r2SCAN+U gives K3Ni2AsO6 (C2/m) a mean electron effective mass of 0.47 m_e. DFT-r2SCAN gives K2CdGe2O6 (C2221) a field gradient Vzz (Ge) of -8.38 ×10²¹ V/m², a field gradient's asymmetry (Ge) of 0.45, a quadrupole coupling size (Ge) of 39.7 MHz and a highest NQR line (Ge) of 6.51 MHz. r2SCAN+rVV10 predicts that BaLu2Te4 (Pnma) has an energy above hull of 0.0 meV/atom, a cohesive energy of 4.81 eV/atom, a density of 6.98 g/cm³ and a formation energy with spin-orbit coupling of -1.744 eV/atom. DFT-r2SCAN gives LiGeS (P-3m1) a formation energy of -0.85 eV/atom. r2SCAN+rVV10 gives Sr2Sn2AsP (P4mm) a volume of 29.0 Å³/atom. r2SCAN + spin-orbit coupling gives C12H16N2O4S (C2) a valence spin splitting of 2 meV and a conduction spin splitting of 0.00 meV. DFT-r2SCAN predicts that TiVAl6 (P4/mmm) has an interband ε2 (3 eV) of 24 and an interband ε2 (5 eV) of 21. DFT-r2SCAN gives Hf2ZrIn (I4/mmm) a colour CIELAB (L*) of 80, a colour CIELAB (a*) of -5, a colour CIELAB (b*) of 4 and a colour CIELAB (C*) of 6.